According to TASK, orthorhombic NaAgN$_2$O$_4$(100) surface (#43) (film 9.6 angstroms in thickness) has an electron affinity of 2.93 eV. According to rev-vdW-DF2, orthorhombic CaRhBi(010) surface (#62) (film 4.7 angstroms in thickness) has a density of electronic states g(E) within roughly 0.2 eV on either side of the Fermi level of 0.601 states/eV per atom. According to DFT-r2SCAN, monoclinic FePTe(001) surface (#14) (film 8.2 angstroms in thickness) has a calculated band-gap energy of 0.00 eV. According to r²SCAN+rVV10, tetragonal Co$_2$Cu$_5$(110) surface (#139) (film 8.8 angstroms in thickness) (remark: doubtful: it includes the strain energy of another functional's geometry) has a surface energy γ of 2.25 J m-2.